Cu substituting for Si at the coincidence interface of tetragonal WSi2(110) with Si-terminated 3C-SiC(111), one solute atom per 0.71 nm², matched at 4:9 surface cells, rotated by 0.2°, SiC strained by -1.7% and -2.5%
functional: r2SCAN meta-GGA
remark: not checked against measurements; an idealized interface, with no sites tried inside the SiC; includes a transfer of charge that parted faces wouldn't have
surface segregation energy from a substitutional site in bulk WSi₂ to the SiC fracture surface (negative if favorable): 0.64 eV

Ti substituting for W at the coincidence interface of tetragonal WSi2(110) with Ti-terminated TiN(111), solute coverage 1 atom per 0.71 nm², 4:9 coincidence cell, 0.2° rotation, TiN strained 1.2% and 0.4%
functional: r2SCAN meta-GGA
remark: not checked against measurements; an idealized interface, with no sites tried inside the TiN; the conductor would break within itself first
surface segregation energy from a substitutional site in bulk WSi₂ to the TiN fracture surface (negative if favorable): 1.98 eV